Computed values

HfSiO₄/Si(001) interface with a nearby oxygen vacancy, 0.7 Å into amorphous HfSiO₄ from interface 2 = lower (001) Si face against HfSiO₄, 2 Hf + 1 Si coordinated site by TASK (remark: one site in one model; one charge is only metastable; not converged with the cell's size; a lower structure may be missing; the same calculation in HSE06 missed its lab check) -> +2/+1 trap level above the silicon valence band edge -0.13 eV, +2/0 trap level above the silicon valence band edge -0.27 eV